First-principles data

GGA-PBEsol predicts that GaAlAsSb in P3m1, no. 156 has an atomic volume of 26.0 Å3/atom.